crystal & case & method & remark & result \\
\hline
α-cristobalite SiO2(101) with 4.9 single silanols per nm² & reaction O-SiH2(NHtBu)* + H → O-SiH(NHtBu)* + H2 (hydrogen abstraction by a radical; following O-H* + SiH2(NHtBu)2 → O-SiH2(NHtBu)* + tBuNH2; the grafted Si is bonded to one O of the surface), 1.63 nm² cell & HSE06-D3(BJ)//r2SCAN+rVV10 with a CCSD(T) cluster correction & not checked against measurements; no saddle was found & overall barrier height including desorption, max(Ej − Ei) over all states i and later states j 0.06 eV \\
Si(100)-(2×1), with one F on each dimer atom & etch step (*Ge)SiF3 + F(g) → *Ge• + SiF4(g) (F• breaking the last Si-Ge back bond, from the Si side; once the site has reacted with 2 F2; Ge in place of three of the site's Si neighbours), 1.18 nm² cell & HSE06-D3(BJ)//r2SCAN+rVV10 & this method missed its lab check on barriers; no saddle was found; semilocal DFT tends to lower or remove radicals' barriers & highest overall barrier between any state and a later state, with the desorption step counted 0.44 eV \\